Calculated properties

Task: estimate the B3LYP-D4/C-PCM result for the second transition state in the aqueous cleavage of the Si-N bond of Si(OSi(OH)3)(OH)2-NHSiH3 (a cluster model of nitride with silica on it) by H2PO4⁻ (3 further explicit waters, etchant at 1 mol/L, associative path; at this point: Si-N breaks).
Answer: r(Si–N_leaving) 2.482 Å and unsigned wavenumber of the imaginary mode 142 1/cm

Q: What does HSE06 ΔSCF on r2SCAN+rVV10 geometries give for a Si atom (bonded to 3 H and N) of intact adsorbed SiH3(NEt2) on amorphous HfO2 with 6.7 OH per nm² (coverage 0.84 per nm²) (remark: its lab check passed, but had no case like this; one small patch, and a learned potential made the glass)?
A: The binding energy E_b of the silicon 2p3/2 level with respect to the vacuum level of the surface without adsorbates (calibrated to one measured line) is 105.77 eV.

Task: estimate the HISS result for the boron–vacancy pair (V_Ge–B_Ge) in diamond-cubic germanium [Fd-3m] (spin-polarized, total moment 0 μB at charge state -1 and 1 μB at charge state -2) (remark: the spin is unsure; the pair isn't bound at some charges; such values missed their lab check).
Answer: structural relaxation energy of the q = -1 state from the atomic positions of the q = -2 state 0.09 eV, Huang–Rhys factor for lattice relaxation after the charge-state change -2 → -1, evaluated in charge state -1 9.3, accepting-mode phonon energy ħΩ for charge state -1, along the -1/-2 configuration coordinate 10 meV, structural relaxation energy of the q = -2 state from the atomic positions of the q = -1 state 0.12 eV, Huang–Rhys factor for lattice relaxation after the charge-state change -1 → -2, evaluated in charge state -2 11 and accepting-mode phonon energy ħΩ for charge state -2, along the -1/-2 configuration coordinate 11 meV

Task: estimate the rev-vdW-DF2 result for the reaction Ru(EtCp)2* → Ru(EtCp)* + (EtCp)* on Al-terminated RuAl(100) precovered with 2.5 CH3 per nm² (lateral cell area: 1.61 nm²) (remark: this method missed its lab check on clean surfaces' barriers; the saddle has no imaginary mode on a rigid slab; DFT didn't follow the whole path).
Answer: energy barrier for the surface reaction from the adsorbed initial state 2.34 eV and apparent activation barrier, referenced to the gas-phase reactant 1.28 eV

Task: estimate the PBEsol result for O diffusion along the Σ9 (114)[1-10] symmetric tilt grain boundary in fcc Ir (remark: the same calculation in r2SCAN missed its lab check).
Answer: E_a along [1-10], with any defect formation energy included 0.54 eV, E_a along [22-1], with any defect formation energy included 2.73 eV, change in diffusion activation energy from bulk to boundary (direction of lowest activation energy) -2.11 eV and E_a,gb(min) − E_a,bulk + ΔE_seg -3.66 eV

Task: estimate the B2GP-PLYP-D3(BJ)//ωB97X-D3(BJ) result for the gas-phase dissociative electron attachment e⁻ + Cr(C2Me2)(CO)4 → Cr(C2Me2)(CO)3⁻ + CO (C2Me2: 2-butyne) (remark: not checked against measurements; the double hybrid and the other functionals disagree; spin-contaminated).
Answer: thermodynamic threshold (T = 0 K) 0.63 eV

Task: estimate the r2SCAN+rVV10 result for an N atom (in C9H17N2Zr; bonded to 2 C and Zr; one of 2 alike) of the adsorbed product of the step O-H* + ZrCp(NMe2)3 → O-Zr(C5H5)(NMe2)2* + HNMe2 on amorphous Ta2O5 bearing 4.7 OH groups per square nanometer (areal coverage of 0.79 per square nanometer) (remark: one small patch, and a learned potential made the glass; the surface is metastable, as it has a lower form; the product may have lower forms).
Answer: d_min(N–C) 1.44 Å, largest bonded N–C distance 1.45 Å, N–Zr bond length 2.05 Å and height above the topmost non-hydrogen atom of the adsorbate-free surface 2.9 Å

Q: What does r2SCAN give for an O atom (bonded to 2 In and 1 Ga; 3.14 Å from the defect) at an O vacancy with one H 3.7 Å away (charge -1; as H on metal; the missing O was bonded to 1 In and 2 Ga; the metals nearest to the vacant site are In at 1.5 Å, In at 2.0 Å, In at 2.4 Å, In at 3.3 Å and Ga at 3.3 Å) in non-crystalline In-Ga oxide of metal composition In:Ga = 1:1 (remark: such values missed their lab check; a learned potential made the glass; it may ionize in a larger cell; metals trap two of the electrons, and in HSE06 such forms are almost never as stable as charge +1)?
A: The electric quadrupole coupling constant C_Q of the O-17 nucleus is 5.30 MHz and the η_Q is 0.58.

Q: What does r2SCAN+rVV10//rev-vdW-DF2 give for the surface reaction Ti(CH3)Cl3(a) → TiCl3(a) + CH3(a) on Al-terminated Al3Ti(110) with H preadsorbed at 17.1 atoms nm⁻² (lateral cell area: 1.4 nm²) (remark: the same calculation in rev-vdW-DF2 missed its lab check on clean surfaces' barriers; the saddle has no imaginary mode on a rigid slab; the layer rearranges into a higher form than its reference, and a lower one may exist; the search may have missed a lower arrangement of the layer)?
A: The energy barrier for the surface reaction from the adsorbed initial state is 0.04 eV.

Q: What does r2SCAN on HSE06 geometries give for a manganese interstitial defect (Mn_i) in zinc-blende Si0.5Ge0.5 (an ordered alloy, charge 0, spin 3/2, about C3v symmetry, nucleus: Mn with 4 Si at 2.43 to 2.53 Å and 6 Ge at 2.77 to 2.86 Å, part of the defect and with the most spin) (remark: transition-metal guests' couplings missed their lab check; the ground state is unsure; the orbital term is left out, and may be large)?
A: The ⁵⁵Mn Fermi contact parameter is -79.5 MHz and the axial hyperfine constant b(⁵⁵Mn) (A∥ = A_iso + 2b) is 10.3 MHz.

Q: What does r2SCAN+rVV10 give for polar o-Hf0.5Zr0.5O2 with 6.25% of the cations replaced by Mg and 3.12% of the O sites left vacant as compensation (epitaxial constraint: polar phase (111), biaxial strain +2%, orientation of lowest energy for this phase, 1 SQS, Hf15Zr15Mg2O62)?
A: The mean Bader charge on Mg atoms is 1.76 e, the mean Bader charge on Hf atoms is 2.73 e, the mean Bader charge on Zr atoms is 2.69 e and the mean Bader charge on O atoms is -1.37 e.

Task: estimate the HSE06 result for Pd on Mg's site in MgO [Fm-3m] (charge -1, spin 1/2, about D4h symmetry, nucleus: Mg with 6 O at 2.09 to 2.13 Å, 2.95 Å from the atom with the most spin, mean of 4 alike).
Answer: C_Q(²⁵Mg) -1.58 MHz, quadrupolar asymmetry parameter η_Q 0.74 and atomic spin population (Voronoi partitioning) -0.002 electrons

Q: What does DD-PBE0 on HSE06 geometries give for Si on La's site in hexagonal La2O3 [P-3m1] (charge 0, spin 1/2, about Cs symmetry, nucleus: La with 7 O at 2.39 to 2.85 Å, with the most spin, mean of 2 alike) (remark: hardly checked against measurements for such a metal; this charge is never the stable one; probably depends on the cell's size; the orbital term is left out, and may be large; the isotropic part lacks core polarization)?
A: The A_iso(¹³⁹La) is 31.7 MHz and the anisotropic ¹³⁹La hyperfine coupling constant b (A∥ = a + 2b) is 10.8 MHz.

Task: estimate the B3LYP-D4/C-PCM result for transition state 3 for the F⁻-mediated scission of the Si–Ge bond in SiF3–Ge(SiH3)3 (model cluster for SiGe) in water (3 further explicit waters, etchant at 1 mol/L, associative path; at this point: Si-Ge breaks).
Answer: r(Si–Ge_leaving) 3.724 Å and unsigned wavenumber of the imaginary mode 37 1/cm

Task: estimate the HSE06 result for the near-interfacial P_Si defect with H incorporated in Si2N2O-on-Si(001) (distance from interface 1 into the Si: 3.5 Å) (remark: one site in one model; includes a wider rearrangement of the stack; not checked against measurements).
Answer: E_bind of H (isolated-atom reference, positive = stable against loss of the atom), same charge 0 with and without the atom 3.34 eV

Task: estimate the HSE06 result for a vacancy–magnesium defect pair (V_O–Mg_Hf) in ordered Hf0.5Zr0.5O2 [Pc] (ordered alloy, lowest-energy configuration for each charge state) (remark: not checked against measurements).
Answer: lowest principal value of the force dipole tensor at defect charge q = -2, Fermi level at the top of the valence band (positive when it dilates the crystal) -5.3 eV, elastic dipole tensor, middle principal component, q = -2, E_F at VBM, positive if the defect expands the lattice -2.0 eV and P_1 in the -2 charge state for E_F = E_v (elastic dipole principal values ordered P_1 ≥ P_2 ≥ P_3, positive for dilatation of the crystal) 4.4 eV

Q: What does transition-state theory on rev-vdW-DF2//r2SCAN+rVV10 give for the ligand transfer F* + BCl3 → Cl* + BFCl2, which hands Cl to a top Sn atom (originally bonded to 6 F; already with 1 Cl in place of as many F) on SnF4(001) facet (A = 1.65 nm² per surface cell) (remark: r2SCAN+rVV10 missed its lab check on barriers; the products lie above the transition state)?
A: The log10 of the reaction rate per free site (s⁻¹) from the gas at 1 Torr and 150 °C is -5.3, the log10 of the reaction rate per free site (s⁻¹) from the gas at 1 Torr and 250 °C is -4.2, the log10 of the reaction rate per free site (s⁻¹) from the gas at 1 Torr and 350 °C is -3.4, the log10 k (k in s⁻¹) at 150 °C, starting from the adsorbed state is 3.5, the log10 k (k in s⁻¹) at 250 °C, starting from the adsorbed state is 4.9 and the log10 k (k in s⁻¹) at 350 °C, starting from the adsorbed state is 5.9.

Q: What does HSE06 give for a technetium dopant on a titanium site (Tc_Ti) in tetragonal strontium titanium oxide [I4/mcm] (charge -1, spin 1, about C2h symmetry, nucleus: Ti with 6 O at 1.87 to 2.00 Å, 3.88 Å from the atom with the most spin, mean of 2 alike) (remark: some of the distortion may be the host's own)?
A: The atomic spin population (Voronoi partitioning) is -0.043 electrons, the atomic s spin population ρ_s (PAW sphere) is -0.001 electrons, the p contribution to the site's PAW-sphere spin magnetisation is -0.001 electrons and the d-orbital spin population in the atom's PAW sphere is -0.043 electrons.

Q: What does r2SCAN+rVV10 give for polar o-phase (Pca21) Hf0.5Zr0.5O2(001) with RhAl(110) top and bottom contacts shorted together (t_FE = 8 cation layers, ordered alloy, RhAl (CsCl type) strained to match the FE, single domain, abrupt electrode/FE interfaces, P = 0 for cubic fluorite) (remark: this method missed its lab check; includes any change in the interface's bonding)?
A: The electron barrier with polarization pointing away from the electrode minus that with it pointing toward the electrode is -0.70 eV and the eff. screening length is -0.050 Å.

Q: What does r2SCAN ΔSCF on HSE06 geometries give for an O atom (bonded to 1 H at 0.97 Å, 1 Zn at 2.12 Å and 2 In at 2.16 to 2.26 Å; bonded to the added H; 2.1 Å into the amorphous InGaZnO4 from the interface) at a Ga vacancy with added 2 H (charge +1; 2.1 Å into the amorphous InGaZnO4 from the interface) in a stack of amorphous SiO2 on amorphous InGaZnO4 (remark: atoms' shifts narrowly missed their lab check; one small model of the interface; includes a wider rearrangement of the stack; an unsure alignment; atoms move off their sites)?
A: The O 1s core-level shift with respect to the mean binding energy in the interior of a-InGaZnO4 without the defect is 1.73 eV.

Task: estimate the rev-vdW-DF2 result for CCCHCC* → CCHCC* + C* on θ-CuAl2(101) (Al/Cu termination) (remark: not checked against measurements; the surface itself rearranges).
Answer: reaction energy for separately adsorbed reactants and products 0.84 eV

Task: estimate the PBEsol + non-self-consistent spin-orbit coupling on rescaled r2SCAN geometries result for a free-standing 0.65 nm thick (0001) film of Os [P63/mmc] (3 atomic layers, with 7.7 F atoms/nm² adsorbed in an ordered layer on the top face).
Answer: DOS(E_F) normalised by the number of atoms in the conductor 0.565 states/(eV atom)

Task: estimate the PBEsol ΔSCF on r2SCAN+rVV10 geometries result for a surface Ta atom (bonded to H and 10 Ta, and to O of the adsorbate; 0.1 Å above the adsorbate-free surface's top heavy atom) beside reacted OH (split into O (on Ta) and H (on Ta)) on bare Ta(110) surface (areal coverage of 0.81 per square nanometer) (remark: other products may be lower).
Answer: Ta 4f7/2 binding energy (referenced to the Fermi level, calibrated to one measured line) 22.31 eV and ΔBE(Ta 4f7/2) vs. the substrate peak 0.75 eV

Task: estimate the RPBE result for Co-site Ti at an ⟨a⟩ edge dislocation of the prismatic slip system in hexagonal cobalt metal [P6_3/mmc] (dislocation with 1/3⟨11-20⟩ Burgers vector on the (1-100) slip plane, line sense along [0001], supercell length 8.2 Å per defect along the line).
Answer: nearest-neighbor distance of Ti at the dislocation core 2.48 Å, Löwdin charge on Ti at the dislocation core 0.19 e, Hirshfeld moment on the Ti atom at the dislocation core 0.83 μ_B, distance of the lowest-energy site from the dislocation core centre 1.4 Å and excess Voronoi cell volume at its preferred segregation site in the solute-free core 18.3 %

Task: estimate the DD-PBE0 on HSE06 geometries result for a sodium–zirconium defect pair (Na_i–Zr_Si) in low quartz (silicon dioxide) (charge 0, spin 1/2, about C1 symmetry, nucleus: O with 1 Si at 1.58 Å, 1 Zr at 2.06 Å and 1 Na at 2.14 Å, 2.06 Å from the atom with the most spin) (remark: this charge is never the stable one).
Answer: ¹⁷O hyperfine coupling (A_xx + A_yy + A_zz)/3 -6.50 MHz, electron–nuclear dipolar coupling constant T for ¹⁷O (A∥ = A_iso + 2T) -3.20 MHz, ¹⁷O quadrupole coupling constant -3.57 MHz and atomic spin population (Voronoi partitioning) 0.047 electrons

Q: What does DD-RSH-CAM give for a calcium dopant on a gallium site (Ca_Ga) in rhombohedral IGZO [R3m] (remark: the carriers may be the host's own; a charge may not be stable; the host's gap may be too wide; this method missed its lab check)?
A: The E(+/0) - E_VBM is 1.20 eV and the E_CBM - E(+/0) is 3.28 eV.

Q: What does r2SCAN+rVV10 give for antipolar orthorhombic HfO2 (space group Pbca) with an anion-site N fraction of 3.12% and a compensating O-site vacancy fraction of 1.56% (Hf32O61N2 cell, energetically most favorable orientation of this phase when held to the polar phase's (111) plane at +2% equibiaxial strain)?
A: The cell volume per cation is 33.86 Å³ and the average in-plane stress (positive = tensile, negative = compressive) is 8.2 GPa.

Task: estimate the ωB97M-V//ωB97X-D3(BJ) result for the gas-phase protolysis TaH2(CH3)Cl2 + H2 → TaH3Cl2 + CH4.
Answer: transmission coefficient κ (Eckart tunneling, highest TS, 100 °C) 2, transmission coefficient κ (Eckart tunneling, highest TS, 200 °C) 1.5, transmission coefficient κ (Eckart tunneling, highest TS, 300 °C) 1.3 and transmission coefficient κ (Eckart tunneling, highest TS, 400 °C) 1.2

Q: What does r2SCAN-D4//ωB97X-D3(BJ) give for the gas-phase dissociative electron attachment e⁻ + IrCp(CO)(NCMe) → IrCp(CO)⁻ + MeCN (NCMe: acetonitrile) (remark: not checked against measurements)?
A: The thermodynamic threshold (T = 0 K) is 0.26 eV.

Q: What does r2SCAN give for substitutional As on the Si site at the Si-core vacancy-type Frank partial in hexagonal carborundum [P6_3mc] (4H polytype, b = 1/4[0001], line direction ⟨11-20⟩, fault plane (0001), lowest-energy core found, one defect every 12.3 Å along the line) (remark: this method missed its lab check in Si)?
A: The E_b to the dislocation (q = +1, E_b > 0 attractive) is 1.03 eV.

Task: estimate the PBEsol result for the IrAl(110)/O-terminated α-quartz SiO2(0001) coincidence interface with Ir substituted on Al sites (interface area per antisite atom 1.27 nm², commensurate at 10:6 surface cells, 0° twist, SiO2 strains 1.4% / -0.6%) (remark: not checked against measurements; an idealized interface, with no sites tried inside the SiO2; the partner has distorted).
Answer: energy change on moving the solute from a substitutional site in bulk IrAl to the most stable segregation site -0.78 eV

Q: What does G0W0@ωB97X-D3(BJ)//ωB97X-D3(BJ) give for gaseous ZrCpF2 (name: (cyclopentadienyl)difluorozirconium) (remark: not checked against measurements)?
A: The ionisation energy of occupied level 19, counted from the highest, degenerate levels grouped is 34.4 eV, the ionisation energy of occupied level 20, counted from the highest, degenerate levels grouped is 36.3 eV, the ionisation energy of occupied level 21, counted from the highest, degenerate levels grouped is 37.6 eV, the ionisation energy of occupied level 22, counted from the highest, degenerate levels grouped is 37.6 eV and the ionisation energy of occupied level 23, counted from the highest, degenerate levels grouped is 38.5 eV.